First-principles data

Calculations on CH3O adlayer on the Co/Si-terminated CoSi(100) surface (in-plane cell area 1.17 nm²) with rev-vdW-DF2 (remark: the surface itself rearranges; at best metastable in rev-vdW-DF2; may be far too high, as forms that rebuild the surface were set aside) yield a φ (coverage 12.8 nm⁻²) of 3.04 eV and a mean Bader charge per adsorbate at 12.8 per nm² of -0.78 e.
Calculations on the point defect Au(Ge) in zinc-blende Ge0.5Si0.5 [F-43m, cubic] (ordered model, q = -1, without phonon-carrier scattering) with HSE06 (partly with r2SCAN force constants) + T-matrix and Boltzmann transport (remark: the same calculation in r2SCAN missed its lab check on dopants that give free carriers; rough, as its electronic state depends on the k-points; the real, disordered material conducts heat much less well; the force constants are rough) yield a defect concentration for a 10% reduction in lattice thermal conductivity at room temperature of 4.2e+17 per cm³ and a defect concentration for a 50% reduction in lattice thermal conductivity at room temperature of 1.2e+19 per cm³.
Calculations on a Si dangling bond (backed by three Si, a centre of the Pb family) near the interface of SiO2/Si(001) interface (model 2) (1.2 Å into the Si from interface 2, total charge 0, reaction: Si-H + HF → Si-F + H2) with HISS (remark: one path at one site in one model; more than one step, with one saddle converged; not checked against measurements) yield an ETS − [E(neutral passivated site) + E(HF, gas)] of 1.84 eV.
With r²SCAN, we obtain for Cl on Si's site in HfSi2 [Cmcm] (the 4c Si site whose nearest neighbor is Si at 2.39 Å) (remark: not checked against measurements) a relative formation energy of Cl (most stable site = 0) under extreme Hf-rich conditions, at which a native defect forms at no energy cost of 0.02 eV, a relative formation energy of Cl (most stable site = 0) under extreme Si-rich conditions, at which a native defect forms at no energy cost of 0.02 eV and a ΔEf relative to the most stable Cl site (midpoint chemical potentials) of 0.02 eV.
With r2SCAN+rVV10, we obtain for SrTiO3 (perovskite) ((111) film coherently strained to BaSnO3, space group Cc) (remark: not checked against measurements) an effective coordination number of Ti of 4.6, a maximum deviation of titanium from its ideal crystallographic position of 0.26 Å and a maximum deviation of oxygen from its ideal crystallographic position of 0.16 Å.
With r2SCAN with HSE06 band edges, we obtain for the point defect Gd(Ga) in β-Ga2O3 [C2/m, monoclinic] (Wyckoff letter i, multiplicity 4, bonded to 6 O, mean bond length 2.00 Å) an only stable charge state q of 0.00 e.
With r2SCAN+rVV10 on rescaled rev-vdW-DF2 geometries, we obtain for O_Si in CoSi2(111) (Si-terminated, top-plane site) (O moves off-site on relaxation) (remark: the same calculation in rev-vdW-DF2 missed its lab check on pure metals; the thin clean slab is slightly more stable with its upper planes slid) an O_Si defect formation energy with chemical potentials from gas-phase H2O minus H2 for O and the elemental solid for Si of 1.51 eV.
With r2SCAN+rVV10, we obtain for an Au adatom on suspended graphene containing a divacancy (DV) (remark: not checked against measurements; leaving the opening costs more) a barrier to cross the sheet from its landing position of 0.00 eV.
Calculations on Fe-doped wurtzite GaN with Fe on 25% of cation sites (fully relaxed Ga36Fe12N48 supercell, one special quasi-random structure) with HSE06 (remark: not checked against measurements; an electronic state is unsure) yield a cell length a of 3.203 Å and a lattice constant c of 5.185 Å.
With r²SCAN, we obtain for an H atom (of a hydroxyl; nearest O at 0.994 and 1.58 Å; its O has Ga at 1.86 Å (which has 4 O), Zn at 1.93 Å (4 O)) at interstitial H (charge -1; as a hydroxyl; nearest metals Ga at 2.4 Å, Zn at 2.6 Å, In at 2.8 Å, In at 2.9 Å and Ga at 3.2 Å) in amorphous indium gallium zinc oxide with an atomic ratio of In:Ga:Zn = 1:4:1 (remark: such values missed their lab check, which had only other elements; a learned potential made the glass; metals trap two of the electrons, and in HSE06 such forms are almost never as stable as charge +1) a ²H C_Q of 0.200 MHz and an EFG asymmetry parameter η of 0.10.
Calculations on an Al atom (bonded to 3 C, and to O of the surface) of intact adsorbed AlEt3 on OH-covered 4H-SiC (0001) face (one OH per topmost silicon atom) (coverage 1.02 × 10¹⁴ cm⁻²) with r2SCAN ΔSCF on r2SCAN+rVV10 geometries (remark: its lab check passed, but had no case like this; an idealized termination; its calibration, in a metal, may not carry over) yield an EB(Al 2p3/2) (adsorbate-free surface E_vac = 0, calibrated to one experimental line) of 76.96 eV.
Calculations on gaseous VO2Br (name: bromodioxovanadium) with ωB97M-V//ωB97X-D3(BJ) (remark: not checked against measurements; unsure, as CCSD(T) disagrees) yield a vertical first electron affinity of 2.86 eV and an EA_ad of 3.25 eV.
With r2SCAN on HSE06 geometries, we obtain for the B(Si)–H(i) pair in quartz (SiO2) [P3_221, trigonal] (charge +1, spin 1/2, about C1 symmetry, nucleus: B with 4 O at 1.37 to 1.60 Å, part of the defect, 1.48 Å from the atom with the most spin) (remark: HSE06, which gave the structure, may spread the hole too far; in a test radical the isotropic part was over 25% off the all-electron value) an isotropic component of the boron-11 hyperfine interaction of -20.3 MHz and a dipolar hyperfine coupling T of ¹¹B (A∥ = a_iso + 2T) of -2.22 MHz.
With HSE06-D3(BJ)//r2SCAN+rVV10, we obtain for the etch step (*Si)(*SiH)2SiF + HCl(g) → (*Si)(*SiH)SiClF + *SiH2 (HCl breaking the Si-Si chain bond) on Si(110) surface with each topmost Si atom bonded to one H atom (simulation cell of 1.25 nm²) (remark: not checked against measurements) an energy of adsorption before reaction (negative = favourable) of -0.24 eV and a product energy relative to the separated reactants of 0.10 eV.
Calculations on a surface Ni atom (bonded to 6 Al and 4 Ni, and to As of the adsorbate; level with the adsorbate-free surface's top heavy atom) beside intact adsorbed AsH3 on pristine NiAl(110) (coverage 1.08 × 10¹⁴ cm⁻²) with r2SCAN on r2SCAN+rVV10 geometries (remark: at best metastable, as a reacted form is lower) yield an atoms-in-molecules (AIM) charge on Ni in the ground state of -1.39 e and a Bader charge of Ni with the core hole (hole charge included) of -0.61 e.
With rev-vdW-DF2 with HSE06 band edges, we obtain for the point defect C(i) in WO3 [P2_1/c, monoclinic] (Δμi = 0 for all elements, relative to the elemental phases) (remark: a lower state may be missing; not checked against measurements) a midgap formation energy of -2.90 eV and an energetically most favorable charge state, Fermi level halfway between VBM and CBM of 4 e.
Calculations on In/Ta co-substituted Hf0.5Zr0.5O2 (monoclinic, P21/c) with cation fractions of 12.5% and 12.5%, respectively (fully relaxed Hf12Zr12In4Ta4O64 supercell, one special quasi-random structure) with GGA-PBEsol yield a mean static relative permittivity at constant strain of 20.2, a smallest principal value of εr^S (static) of 16.4, an intermediate principal value of the clamped static dielectric tensor of 21.3 and a largest principal static dielectric constant at fixed strain of 22.9.
With r2SCAN-D4//ωB97X-D3(BJ), we obtain for the gas-phase dissociative electron attachment e⁻ + nBuNH2 → CH3CH2CH2CH2NH⁻ + H (parent molecule: butylamine) (remark: not checked against measurements) a 0 K thermochemical threshold energy of 3.49 eV.
Calculations on the aqueous species WO4²⁻ (tetrahedral geometry, singlet state) with B3LYP-D4/C-PCM with no outer waters yield a ZPE correction of 28.0 kJ mol⁻¹, a harmonic frequency ω of the symmetric stretching vibration of the bonds around W of 911 cm^-1 and a ligancy of W of 4.
With r2SCAN-D4//ωB97X-D3(BJ), we obtain for gaseous SiH(NEt2) (name: (diethylamido)hydridosilicon) (remark: not checked against measurements; more diffuse functions might bind the anion more) an EA_ad of 0.29 eV and a vertical electron detachment energy of the anion of 0.33 eV.
With HSE06 (partly with r2SCAN force constants) + T-matrix and Boltzmann transport, we obtain for N on O's site in rutile GeO2 [P42/mnm] (charge -1, no free-carrier scattering, 1e20 defects/cm³) (remark: the same calculation in r2SCAN missed its lab check on dopants that give free carriers) an average inverse relaxation time for phonon-defect scattering at 1.5 THz (mass term only) of 0.00011 ns⁻¹, an average inverse relaxation time for phonon-defect scattering at 2 THz (mass term only) of 0.00034 ns⁻¹, an average inverse relaxation time for phonon-defect scattering at 3 THz (mass term only) of 0.0016 ns⁻¹, an average inverse relaxation time for phonon-defect scattering at 4 THz (mass term only) of 0.0043 ns⁻¹, an average inverse relaxation time for phonon-defect scattering at 6 THz (mass term only) of 0.027 ns⁻¹ and an average inverse relaxation time for phonon-defect scattering at 8 THz (mass term only) of 0.21 ns⁻¹.
Calculations on PbLi3 [Fm-3m, cubic] (r2SCAN-optimized geometry) with HSE06 + Boltzmann transport with a constant relaxation time (remark: the same calculation in r2SCAN missed its lab check on Hall coefficients for a constant mean free path) yield a normal Hall coefficient at 295 K (low field, negative for n-type conduction) of 2.30 ×10⁻¹⁰ m³/C.
With scalar-relativistic CCSD(T), we obtain for an isolated pair of neutral Sn and I atoms (lowest electronic state found, relative to the separate atoms) (remark: not checked against measurements) a potential energy of interaction with the atoms 0.9 Å apart of 489.2 eV, a potential energy of interaction with the atoms 1 Å apart of 310.9 eV, a potential energy of interaction with the atoms 1.1 Å apart of 199.9 eV, a potential energy of interaction with the atoms 1.2 Å apart of 131.1 eV, a potential energy of interaction with the atoms 1.3 Å apart of 87.56 eV and a potential energy of interaction with the atoms 1.4 Å apart of 59.19 eV.
Calculations on the CH2CHOH/W(110) adsorption system with detailed balance with unit sticking on r2SCAN+rVV10//rev-vdW-DF2 (remark: the same calculation in rev-vdW-DF2 missed its lab check on binding energies) yield a log10 of the rate constant for desorption in s⁻¹ at 200 °C of -6.8, a log10 of the rate constant for desorption in s⁻¹ at 300 °C of -2.5 and a log10 of the rate constant for desorption in s⁻¹ at 400 °C of 0.6.
Calculations on the gas-phase ligand exchange MoH2Cp2 + Al(CH3)3 → MoH2(CH3)Cp + Al(CH3)2Cp with ωB97X-D3(BJ) yield a reaction entropy ΔSr (298 K, 1 bar) of 45.9 J/(mol K) and a ΔZPVE from reactants to products of -9.7 kJ mol⁻¹.
Calculations on the F(O)–N(O) pair in baddeleyite-type HfO2 (charge +1, spin 1/2, on the O site with 3 Hf at a mean 2.08 Å and the O site with 3 Hf at a mean 2.08 Å, about C1 symmetry, nucleus: O with 3 Hf at 2.03 to 2.15 Å, 2.72 Å from the atom with the most spin) with HSE06 (remark: this charge is never the stable one) yield a ¹⁷O principal hyperfine coupling constant (smallest in magnitude) of -8.20 MHz, a ¹⁷O HFC principal value Aii (second largest in magnitude) of -8.50 MHz, a ¹⁷O A-tensor eigenvalue of largest magnitude of -29.9 MHz and a core spin-polarisation contribution to A_iso(¹⁷O) of 5.83 MHz.
Calculations on a neutral Ag atom interacting with a neutral I atom in vacuum (in the lowest electronic state located) with scalar-relativistic r2SCAN yield a highest occupied molecular orbital (HOMO) energy at r = 2.4 Å of -6.08 eV.
With HISS, we obtain for an interstitial N2 molecule in amorphous In-Ga-Zn oxide (In:Ga:Zn = 3:2:1) (mean over sites beside voids, Fermi level at the conduction band minimum, against N2 gas) (remark: a learned potential made the glass; not checked against measurements; without dispersion) a ΔEf (charge 0) of 1.42 eV.
Calculations on the reactant complex of the gas-phase abstraction Ru(dmbd)(CO)3 + Cl → Ru(CH3C(CH2)C(CH2)CH2)(CO)3 + HCl (doublet; dmbd: 2,3-dimethylbutadiene) with ωB97X-D3(BJ) yield an entropy relative to the separated reactants at 298 K and 1 bar of -100.6 J/(mol K), a length of the extra ruthenium-chlorine bond connecting the two reaction partners of 2.40 Å, a MBO of the extra Ru–Cl bond between the two reactants of 0.81, a sum of Hirshfeld charges on the atoms of the first reactant of 0.35 e and a Nα − Nβ on the first reactant fragment of 0.96.
Calculations on N on O's site in InGaZnO4 [P2/m] (with its cations ordered, on the O site with 3 In + 1 Zn neighbours at a mean 2.12 Å, net spin 1 μB at charge +4 and 2 μB at charge +3, in a metastable form at charge +3) with DD-r2SCAN (remark: it has rearranged away from the named sites; one charge is never the lowest (negative U); an unsure charge correction; such values missed their lab check) yield a Franck–Condon relaxation energy in charge state +4 after a vertical transition from charge state +3 of 1.15 eV, a Huang–Rhys factor S for relaxation in charge state +4 from the geometry of charge state +3 of 47, an energy of the effective phonon mode at charge +4, 1D configuration coordinate for the +4/+3 transition of 20 meV, an energy of the effective phonon mode at charge +3, 1D configuration coordinate for the +4/+3 transition of 19 meV and an emission linewidth at 0 K for hole capture by the +3 charge state of 0.45 eV.
With HSE06 on r2SCAN geometries, we obtain for an H atom (of a hydroxyl; nearest O at 0.976 and 2.06 Å; its O has Zn at 1.96 Å (which has 5 O), Zn at 2.05 Å (4 O), In at 2.25 Å (5 O)) at interstitial H (charge +1; as a hydroxyl; nearest metals Zn at 2.3 Å, Zn at 2.5 Å, In at 2.7 Å, Zn at 2.7 Å and In at 2.9 Å) in amorphous oxide of In and Zn in the atomic ratio 1:1 (remark: such values missed their lab check, which had only other elements; a learned potential made the glass; includes a lasting rearrangement of the glass) a ²H C_Q of 0.266 MHz and an EFG asymmetry parameter η of 0.03.
With r²SCAN, we obtain for a regular Hf-O bond near the interface of monoclinic HfO2(001) on amorphous SiO2 (0.3 Å into the monoclinic HfO2 from interface 1, total charge 0, reaction: Hf-O + H2 → Hf-H + H-O) (remark: one path at one site in one model; only H's modes are counted; not checked against measurements) a zero-point energy contribution to the forward reaction barrier for hydrogen (¹H) of 0.051 eV, a change in forward barrier height due to zero-point energy, deuterated of 0.036 eV, a zero-point correction to the reverse barrier with hydrogen of -0.138 eV, a ZPE correction to the reverse activation energy (D) of -0.098 eV, a zero-point energy correction to the reaction energy, with hydrogen of 0.189 eV and a ΔZPE of reaction for D of 0.134 eV.